Simulation summary

crystal, space group, case, theory, remark, result
high-BaSi₂O₅, -, "K(Ba), 8f lattice site located at 0.16, 0.45, 0.44", r2SCAN with HSE06 band edges, further charges may be stable, trap level Et − Ev (0/−) 1.79 eV; trap depth Ec − Et (0/−) 4.78 eV
bronze-phase TiO₂, -, "Cl(O), 4i site at (0.13, 0, 0.5)", r2SCAN with HSE06 band edges, further charges may be stable, trap level Et − Ev (+/0) 3.93 eV; trap depth Ec − Et (+/0) 0.45 eV
BaNb2O6, Pbam, interstitial O, r2SCAN with HSE06 band edges, -, trap level Et − Ev (2+/0) 1.22 eV; trap depth Ec − Et (2+/0) 2.86 eV; trap level Et − Ev (0/2−) 2.05 eV; trap depth Ec − Et (0/2−) 2.03 eV
monoclinic Li₂O₂, C2/m, Cl(O), HSE06, -, trap level Et − Ev (+/0) 1.28 eV; trap depth Ec − Et (+/0) 3.62 eV; trap level Et − Ev (0/−) 2.61 eV; trap depth Ec − Et (0/−) 2.30 eV